Simulation summary

MgZnCdGe3As6 in P1, No. 1 by MS1 (remark: doubtful: it includes the strain energy of another functional's geometry) => mixing energy relative to MgZn2Ge3As6 and MgCd2Ge3As6 in the C2 structure 4.011 meV per atom